| Crystal | Space group | System | Functional | Remark | Result |
|---|---|---|---|---|---|
| reaction Rh(acac)(cod)* → Rh(cyclo[CCH2CH2CHCHCH2CH2CH])(acac)* + H* on Rh(211) precovered with 4.5 Si per nm² | - | 1.78 nm² cell, acac: acetylacetonate, cod: 1,5-cyclooctadiene | harmonic transition-state theory on optB88-vdW//rev-vdW-DF2 | the same calculation in rev-vdW-DF2 missed its lab check on clean surfaces' barriers; may be too fast, as any rise to the separated fragments isn't counted | log10 of the forward rate constant in s⁻¹ (200 °C) 7.6; log10 of the forward rate constant in s⁻¹ (300 °C) 8.6; log10 of the forward rate constant in s⁻¹ (400 °C) 9.4; log10 of the reaction probability per collision from the gas (300 °C) 0.0 |
| first transition state in aqueous cleavage of the Si-O bond of Si(CH₃)F₂-OSiH₃ (cluster model of a low-k organosilicate) by OH⁻ | - | 3 further explicit waters, etchant at 1 mol/L, associative path; at this point: Si-O forms and H transfer | B3LYP-D4/C-PCM | - | Si-O distance (bond to the leaving group) 1.607 Å; magnitude of the imaginary frequency 863 cm-1; Si-O distance (forming bond) 3.124 Å; angle between the forming bond and the bond to the leaving group 73 degrees |
| α-cristobalite SiO2(101) with 4.9 single silanols per nm² | - | O atom (in C5H15N2O3Sn; bonded to O and Sn) of the adsorbed product of the step O-SnMe(NMe2)2* + O3 → O-Sn(NMe2)2(OOOMe)* (earlier: SnMe(NMe2)3 binds at O-H and loses NMe2 as HNMe2), coverage 0.61 per nm² | r2SCAN ΔSCF on r2SCAN+rVV10 geometries | its lab check passed, but had no case like this; the product may have lower forms | initial-state part of the O 1s shift (relative to the substrate's own line) 1.31 eV |
| HfO₂-on-silicon system with (001) substrate orientation | - | Si atom (bonded to 1 O at 1.60 Å, 1 F at 1.67 Å and 2 Si at 2.33 to 2.36 Å; bonded to the added F; 0.5 Å into the Si from the interface) at an O vacancy with added F (charge +1; 0.5 Å into the amorphous HfO2 from the interface) in a stack | HSE06 ΔSCF | atoms' shifts narrowly missed their lab check; one small model of the interface; the frozen core made Si's shifts 12% too large in test molecules | core-level Si 2p binding-energy shift (relative to the same atom without the defect) 0.29 eV |
| Pd2Si | P-62m | Zn on Si's site, the lowest of the inequivalent sites, rich limits set by the pure elements or spontaneous vacancies, ignoring other compounds | optB86b-vdW on r2SCAN geometries | not checked against measurements | solution energy (Pd-rich, Zn from bulk Zn) -1.48 eV; solution energy (Si-rich, Zn from bulk Zn) 0.54 eV |
| reaction CH* → C* + H* on Si-terminated HfSi(210) (axes b < c < a) | - | - | rev-vdW-DF2 | not checked against measurements; the surface itself rearranges | reaction energy (each species adsorbed separately) 0.78 eV |
| indium zinc oxide (amorphous, 1 In per 1 Zn) | - | O atom (bonded to 1 In and 2 Zn; 3.08 Å from the defect) at an O vacancy (charge 0; the missing O was bonded to 1 In and 2 Zn; nearest metals Zn at 1.7 Å, In at 1.8 Å, Zn at 2.3 Å, Zn at 3.4 Å and Zn at 3.5 Å) | r²SCAN | not checked against measurements; a learned potential made the glass; the structure isn't a minimum in HSE06; with the core hole its sign may differ | initial-state O 1s binding-energy shift (relative to its element's mean in the defect-free film) 0.05 eV; initial-state O 1s binding-energy shift (relative to the same atom without the defect) 0.09 eV |
| Si₂CN₄ | Aea2 | C-site Bi | r2SCAN with HSE06 band edges + a polaron self-interaction correction | such peaks were too low in GaN; this method missed its lab check on levels | emission peak if radiative (electron capture at charge 0) 2.62 eV |
| β-Si₃N₄(0001) (6.0 OH/nm², 6.0 NH/nm²) | - | C atom (in C8H25N4Zr; bonded to 3 H and N; one of 8 alike) of reacted Zr(NMe2)4 (turned into C8H25N4Zr (with H from the slab, on O)), coverage 0.67 per nm² | r2SCAN on r2SCAN+rVV10 geometries | the surface is metastable, as it has a lower form; other products may be lower | Bader charge of C (ground state) 0.34 e; Bader charge of C (with the core hole, counting its charge) -0.77 e; adsorbate's gain of Bader electrons with the core hole (which overstates the charge transfer) 0.08; range of the initial-state C 1s shifts over the like atoms (highest less lowest) 0.84 eV |
| polar orthorhombic HfO₂ (space group 29) with cation-site Y at 12.5% and compensating O vacancies on 3.12% of the O sublattice | - | clamped to the polar phase's (001) plane at +2% biaxial strain, in its own lowest orientation, one quasi-random Hf28Y4O62 cell | r2SCAN+rVV10 | not checked against measurements | energy relative to the polar Pca21 film -17.0 meV per formula unit |
| amorphous In-Ga-Zn-O (In:Ga:Zn = 1:1:2) | - | Ga atom (bonded to 4 O at 1.81 to 1.86 Å), defect-free, quenched sample 7 | LAK on r2SCAN geometries | such values missed their lab check; a learned potential made the glass | quadrupole coupling C_Q of ⁷¹Ga 9.6 MHz |
| gaseous V(SH)4 | - | name: tetrakis(sulfanyl)vanadium | binary-encounter-Bethe (BEB) theory on G0W0 levels//ωB97X-D3(BJ) | not checked against measurements | peak total electron-impact ionization cross section 20.8 Å²; electron energy at the peak of the ionization cross section 64 eV |
| the reaction Al(CH3)3* + WOF4* → Al(CH3)3F* + WOF3* on W(110) | - | - | harmonic transition-state theory on optB88-vdW//rev-vdW-DF2 | the same calculation in rev-vdW-DF2 missed its lab check on barriers; further bonds break past the saddle | log10 of the forward rate constant in s⁻¹ (200 °C, per site at unit coverages) 10.9; log10 of the forward rate constant in s⁻¹ (300 °C, per site at unit coverages) 11.3; log10 of the forward rate constant in s⁻¹ (400 °C, per site at unit coverages) 11.5 |
| ZrC | Fm-3m | Ag migration by the interstitial mechanism | PBEsol on r2SCAN geometries | not checked against measurements | migration barrier (in all three dimensions) 2.89 eV; solution energy at the highest saddle (against bulk Ag) 9.80 eV; energy of the true interstitial above the lowest form, where it takes a host atom's site 2.00 eV; migration barrier as a true interstitial, never resting on a host atom's site 0.89 eV |
| the gas-phase abstraction Ni(Me-amd)2 + OH → Ni(CH3NC(CH3)NCH2)(Me-amd) + H2O | - | Me-amd: N,N'-dimethylacetamidinate | collision theory for hard spheres 5 Å across | not checked against measurements; no saddle was found, and the real rate may be far lower | log10 of an upper bound on the rate constant in cm³ molecule⁻¹ s⁻¹ (100 °C, high-pressure limit) -9.3; log10 of an upper bound on the rate constant in cm³ molecule⁻¹ s⁻¹ (200 °C, high-pressure limit) -9.2; log10 of an upper bound on the rate constant in cm³ molecule⁻¹ s⁻¹ (300 °C, high-pressure limit) -9.2; log10 of an upper bound on the rate constant in cm³ molecule⁻¹ s⁻¹ (400 °C, high-pressure limit) -9.1 |
| ZrHfO₄ | Pc | O self-interstitial, net spin 0 μB at charge 0 and 1 μB at charge -1 | HSE | a lower electronic state was found; one charge is never the lowest (negative U); such values missed their lab check | relaxation energy (charge 0, from the geometry of charge -1) 2.87 eV; Huang Rhys factor (charge 0, from the geometry of charge -1) 48; effective phonon energy (charge 0, along the 0/-1 configuration coordinate) 58 meV; effective phonon energy (charge -1, along the 0/-1 configuration coordinate) 42 meV |
| Re diffusion along the [1-210] symmetric tilt boundary with a (10-12) boundary plane in hcp Ru | - | - | RPBE | the same calculation in r2SCAN missed its lab check | activation energy including any defect formation (along [1-210]) 3.58 eV; activation energy including any defect formation (along [10-1-1]) 4.01 eV; activation energy in the easiest direction minus the bulk's -1.36 eV; activation energy in the easiest direction minus the bulk's, plus the segregation energy -1.41 eV |
| gallium zinc oxide (amorphous, 1 Ga per 5 Zn) | - | O atom (bonded to 4 Zn; 2.97 Å from the defect) at interstitial H (charge -1; as a hydroxyl; nearest metals Zn at 2.4 Å, Ga at 2.4 Å, Zn at 2.5 Å, Zn at 2.7 Å and Zn at 2.7 Å) | r²SCAN | such values missed their lab check; a learned potential made the glass; metals trap two of the electrons, and in HSE06 such forms are almost never as stable as charge +1; includes a lasting rearrangement of the glass | quadrupole coupling C_Q of ¹⁷O 3.12 MHz; field-gradient asymmetry η 0.35 |
| Zr in place of one Si atom in the top plane of the Si-terminated PtSi(011) surface | - | axes b < a < c | rev-vdW-DF2 | - | height of Zr above the clean surface's top atoms 0.31 Å; displacement of Zr from the lattice site 0.34 Å; distance from Zr to the nearest Pt 2.66 Å; distance from Zr to the nearest Si 2.93 Å; Bader charge of Zr 1.49 e; largest displacement of a host atom 0.06 Å |
| bare Ir(111) | - | band of the bend of CH bonded to two C, Ir and Pt (mixed with the rock of CH2 bonded to C and Ir; the 5th highest in wavenumber of 5 such; 3 modes per cell) at the reacting site after the step Pt(MeCp)Me3 → C9H15Pt* + H* (Pt(MeCp)Me3 dissociates at a C-H bond of the ring's methyl), 1.0 nm² cell | rev-vdW-DF2 | not checked against measurements; the product may have lower forms | infrared intensity (per cell, field normal to the surface) 19 km/mol |
| α-Al₂O₃ | - | Al-site Cr, charge -1, 4 unpaired electrons, no free-carrier scattering, 1e20 defects/cm³ | r2SCAN + T-matrix and Boltzmann transport | this method missed its lab check on dopants that give free carriers; leaves out scattering by the defect's spin or reorientation | mean phonon-defect scattering rate from the mass change alone (2 THz) 0.066 ns⁻¹; mean phonon-defect scattering rate from the mass change alone (3 THz) 0.40 ns⁻¹; mean phonon-defect scattering rate from the mass change alone (4 THz) 1.7 ns⁻¹; mean phonon-defect scattering rate from the mass change alone (6 THz) 25 ns⁻¹; mean phonon-defect scattering rate from the mass change alone (8 THz) 63 ns⁻¹; mean phonon-defect scattering rate from the mass change alone (12 THz) 31 ns⁻¹ |
| the reaction SiH3CH3* → SiH2CH3* + H* on Si-terminated IrSi(011) (axes b < a < c) precovered with 7.6 Si per nm² | - | 1.57 nm² cell | harmonic transition-state theory on optB88-vdW//rev-vdW-DF2 | the same calculation in rev-vdW-DF2 missed its lab check on clean surfaces' barriers | log10 of the forward rate constant in s⁻¹ (200 °C) 8.8; log10 of the forward rate constant in s⁻¹ (300 °C) 9.2; log10 of the forward rate constant in s⁻¹ (400 °C) 9.5; log10 of the backward rate constant in s⁻¹ (300 °C, per site at unit coverages) 2.6; log10 of the reaction probability per collision from the gas (300 °C) -1.9 |
| initially bare Si(100), with buckled dimers (p(2×2)), after adding 10.2 Cl per nm² | - | one impact of a neutral 15 eV Ar atom, incident along the normal, aimed at a point 0.1 Å from the highest Si atom, on a line that passes 1.85 Å from Cl 1.0 Å above the top and 0.10 Å from Si at the top, slab at 0 K | RPBE on r2SCAN geometries | not checked against measurements; one trajectory, not a mean | lasting energy change (of the relaxed slab and whatever left it, at rest, over the untouched slab and the free projectile) 1.89 eV |
| aqueous-phase Si–O bond scission by HF + H₃O⁺ in the SiGe model cluster SiH₂(GeH₃)-OH | - | 3 further explicit waters, etchant at 1 mol/L, its parts already together, associative path | LC-ωPBE-D3(BJ)/SMD//B3LYP-D4 | this method missed its lab check; no saddle was found, so a constrained structure stands in for it | Gibbs energy of the second transition state relative to the separated reactants (Si-O breaks, 25 °C) 14.9 kJ/mol |